Simulation summary

Crystal, Symmetry, System, Theory, "avg. 1NN radial relaxation around the defect (+ outward, − inward) [Å]", Largest displacement of a host atom [Å]
hexagonal Ta2W2MoN5, P-6m2, "Va_N^{0} defect (next to 3 Mo and 3 W), 40-atom simulation cell", DFT (r2SCAN), -0.039, 0.138